r2SCAN+rVV10 predicts that La-substituted polar orthorhombic Hf0.5Zr0.5O2 with La on 12.5% of cation sites and 3.12% of the O sites vacant to compensate it ((111) film, 0% biaxial strain, Hf14Zr14La4O62 SQS cell, homogeneous polarization switching via Pbcm with O crossing the cation planes) (remark: includes an atom's hop to another site) has an average volume per cation in the transition-state structure of 34.61 Å^3 and a computed bandgap (at the transition state) of 3.44 eV. r2SCAN+rVV10 predicts that Al- and Nb-codoped o-HfO2 (Pca2₁), Al at 6.25% and Nb at 6.25% of the cation sublattice (+2% biaxial strain relative to the polar phase's (001) plane, lowest-energy orientation for this phase, one Hf28Al2Nb2O64 SQS cell) has a volume per cation site of 33.44 Å^3 and a mean of the two in-plane normal stresses (positive in tension) of 4.9 GPa.